First-principles data

We ran TM on a Pt-on-Ni substitution (PtNi) in tetragonal Ti2MnIr2NiAl2 in P-4m2 (1 in 4) and found that its DOS near E_F (about ±0.4 eV) is 0.407 states/eV per atom.